First-principles data

Crystal & System & Functional & Remark & Result \\
\hline
Mo(CO)6 adsorbed on fluorinated bixbyite In2O3(111), with 3.4 bridging F per nm² & coverage 0.56 per nm², intact & rev-vdW-DF2//r2SCAN+rVV10 & not checked against measurements & adsorption energy (negative if bound) -0.46 eV \\
Ru(EtCp)2 adsorbed on bare MgO(100) & molecular adsorption, coverage 0.71 nm⁻² & r2SCAN+rVV10 & not checked against measurements & adsorption energy (negative if bound) -0.84 eV \\
α-quartz SiO$_2$(0001) with 9.7 F per nm² and adsorbed CO & molecular adsorption, coverage 0.70 nm⁻² & r2SCAN+rVV10 & not checked against measurements & adsorption energy (negative if bound) -0.15 eV \\
CoCp2 adsorbed on bare Cu2O(111) & coverage 0.81 per nm², intact & HSE06-D3//r2SCAN+rVV10 & not checked against measurements; partly dissociated, with a bond stretched by over 18%; a dense layer's value rather than a lone molecule's; the surface is metastable, as it has a lower form & adsorption energy (negative if bound) -1.84 eV \\
InMe3 adsorbed on hydroxylated monoclinic ZrO2(-111), with 2.3 terminal OH, 2.3 bridging OH and 2.3 H2O per nm² & molecular adsorption, coverage 0.75 nm⁻² & ωB97M-V//r2SCAN+rVV10 & not checked against measurements; a bond of the surface opens & adsorption energy (negative if bound) -1.12 eV \\
SiCl$_4$ on Ru/Si-terminated RuSi(110) (CsCl type) with 14.4 Si/nm² precoverage & supercell area of 0.97 nm² & optB88-vdW//rev-vdW-DF2 & the same calculation in rev-vdW-DF2 missed its lab check on clean surfaces & adsorption energy E$_{ads}$ (negative = bound) -0.54 eV; shift in adsorption energy vs. the clean surface (positive if weaker) -0.03 eV \\
Ta(NtBu)(NEt2)3 adsorbed on bare hexagonal La2O3(0001) & molecular adsorption, coverage 0.62 nm⁻² & ωB97M-V//r2SCAN+rVV10 & not checked against measurements & adsorption energy (negative if bound) -1.99 eV \\
HMe-amd adsorbed on Al-terminated Ni2Al3(10-11) & HMe-amd: N,N'-dimethylacetamidine & optB88-vdW//rev-vdW-DF2 & the same calculation in rev-vdW-DF2 missed its lab check & adsorption energy E$_{ads}$ (negative = bound) -2.69 eV; E$_{form}$ (ref. CH$_4$(g), NH$_3$(g), H$_2$(g)) 1.80 eV \\
CH$_3$ on Ti-covered, Si-terminated TiSi$_2$(111) (C54 phase, Ti coverage 17.6 nm⁻²) & supercell area of 1.36 nm² & RPBE//rev-vdW-DF2 & the same calculation in rev-vdW-DF2 missed its lab check on clean surfaces; the program warned about an electronic state & adsorption energy E$_{ads}$ (negative = bound) -2.34 eV; shift in adsorption energy vs. the clean surface (positive if weaker) -0.63 eV \\
HCHO(ads) on PF$_3$-precovered Ir(111) with a PF$_3$ areal density of 2.9 × 10^14 cm⁻² & supercell area of 1.03 nm² & optB88-vdW//rev-vdW-DF2 & the same calculation in rev-vdW-DF2 missed its lab check on clean surfaces & adsorption energy E$_{ads}$ (negative = bound) -1.07 eV \\
MeCp-precovered Rh(111) (1.9 ligands/nm²) with adsorbed CH$_3$ & supercell area of 1.57 nm² & rev-vdW-DF2 & this method missed its lab check on clean surfaces & adsorption energy E$_{ads}$ (negative = bound) -1.99 eV \\
Al(CH3)2Cl adsorbed on Al-terminated γ-TiAl(110) precovered with 4.4 N(CH3)2 per nm² & supercell area of 1.37 nm² & rev-vdW-DF2 & this method missed its lab check on clean surfaces & adsorption energy E$_{ads}$ (negative = bound) -0.50 eV \\
CCTBA adsorbed on bare Pt(111) & molecular adsorption, coverage 0.94 nm⁻² & rev-vdW-DF2 & the same calculation in r2SCAN+rVV10 missed its lab check; partly dissociated, with a bond stretched by over 18%; at best metastable, as a reacted form is lower in r2SCAN+rVV10 & adsorption energy (negative if bound) -4.84 eV \\
SiH$_2$Cl$_2$ adsorbed on silicon-terminated NiSi$_2$(111) after deposition of 15.6 at./nm² of silicon & supercell area of 1.15 nm² & r2SCAN+rVV10//rev-vdW-DF2 & the same calculation in rev-vdW-DF2 missed its lab check on clean surfaces & adsorption energy E$_{ads}$ (negative = bound) -0.32 eV; shift in adsorption energy vs. the clean surface (positive if weaker) 0.04 eV \\
SiH$_3$(NiPr$_2$) on anatase TiO$_2$(101) with a fluorinated surface of 5.2 terminal F and 5.2 bridging F per nm² & molecular adsorption, coverage 0.86 nm⁻² & HSE06-D3//r2SCAN+rVV10 & not checked against measurements; the program warned about an electronic state; the gap nearly closes, so it's sensitive to the cell and method & adsorption energy (negative if bound) -0.62 eV \\
AlMe2(OiPr) adsorbed on Si(111), with one Cl on each top Si atom & molecular adsorption, coverage 0.87 nm⁻² & rev-vdW-DF2//r2SCAN+rVV10 & not checked against measurements; counts from the monomer, though the vapour can be largely dimers; at best metastable, as a reacted form is lower in r2SCAN+rVV10 & adsorption energy (negative if bound) -0.44 eV \\
Mo(acac)3 adsorbed on Mo(110) precovered with 6.8 O per nm² & 1.75 nm² cell, acac: acetylacetonate & RPBE//rev-vdW-DF2 & the same calculation in rev-vdW-DF2 missed its lab check on clean surfaces & adsorption energy E$_{ads}$ (negative = bound) 0.24 eV; shift in adsorption energy vs. the clean surface (positive if weaker) 2.23 eV \\
adsorbed SiH$_2$Cl$_2$ on tetragonal WSi$_2$(112) (Si termination, Si precoverage 14.5 nm⁻²) & supercell area of 1.24 nm² & optB88-vdW//rev-vdW-DF2 & the same calculation in rev-vdW-DF2 missed its lab check on clean surfaces; the surface itself rearranges; the layer rearranges into a lower form than its reference; an adsorbed state may be short-lived; the search may have missed a lower arrangement of the layer & adsorption energy E$_{ads}$ (negative = bound) -0.67 eV; shift in adsorption energy vs. the clean surface (positive if weaker) -0.22 eV \\
SiH$_2$Cl$_2$ on MnP-type RhSi(011) (axes b < a < c), Si termination, precovered with 17.7 F per nm² & supercell area of 1.58 nm² & RPBE//rev-vdW-DF2 & the same calculation in rev-vdW-DF2 missed its lab check on clean surfaces; the surface itself rearranges; the layer rearranges into a lower form than its reference; an adsorbed state may be short-lived; the layer has a lower arrangement that the search missed; may include a further rebuilding of the surface & adsorption energy E$_{ads}$ (negative = bound) 0.17 eV; shift in adsorption energy vs. the clean surface (positive if weaker) -0.06 eV \\
Si$_2$Cl$_6$ adsorbed on the mixed cobalt/silicon-terminated (100) face of CoSi already covered with 3.4 CO species per square nanometer & supercell area of 1.17 nm² & rev-vdW-DF2 & this method missed its lab check on clean surfaces & adsorption energy E$_{ads}$ (negative = bound) -1.11 eV \\
O3 adsorbed on a free monolayer of MoSe2 & coverage 0.66 per nm², intact & r2SCAN+rVV10 & not checked against measurements; the gap nearly closes, so it's sensitive to the cell and method & adsorption energy (negative if bound) -0.33 eV \\
SiH$_3$Cl on Si-terminated tetragonal MoSi$_2$(112) with 5.6 preadsorbed I atoms per nm² & supercell area of 1.24 nm² & RPBE//rev-vdW-DF2 & the same calculation in rev-vdW-DF2 missed its lab check on clean surfaces; the surface itself rearranges & adsorption energy E$_{ads}$ (negative = bound) 0.09 eV; shift in adsorption energy vs. the clean surface (positive if weaker) -0.05 eV \\
N$_2$O(ad) on a Ru(0001) slab preloaded with 2.5 acac ligands per nm² & 1.59 nm² cell, acac: acetylacetonate & optB88-vdW//rev-vdW-DF2 & the same calculation in rev-vdW-DF2 missed its lab check on clean surfaces & adsorption energy E$_{ads}$ (negative = bound) -1.42 eV \\
CH3 adsorbed on Si-terminated NbSi2(10-12) precovered with 15.6 Si per nm² & 1.53 nm² cell & r2SCAN+rVV10//rev-vdW-DF2 & the same calculation in rev-vdW-DF2 missed its lab check on clean surfaces; the surface itself rearranges; the layer rearranges into a lower form than its reference; an adsorbed state may be short-lived; the layer has a lower arrangement that the search missed; the layer is metastable & adsorption energy E$_{ads}$ (negative = bound) -2.90 eV; shift in adsorption energy vs. the clean surface (positive if weaker) -0.38 eV \\